DFT results

Q: What does r2SCAN give for Ti substituting for W at the coincidence interface of tetragonal WSi2(110) with Ti-terminated TiN(111) (lowest-energy site, one solute atom per 0.71 nm², 4:9 surface unit cell match, twist angle 0.2°, TiN strain 1.2% and 0.4%) (remark: an idealized interface, with no sites tried inside the TiN)?
A: The shortest Ti-Ti distance from the solute is 2.53 Å, the shortest Ti-Si distance from the solute is 2.57 Å, the shortest Ti-W distance from the solute is 3.24 Å, the Bader charge of the Ti solute is 1.04 e, the Hirshfeld magnetic moment of the Ti solute is 0.22 μB and the Voronoi volume of the Ti solute is 14.6 Å³.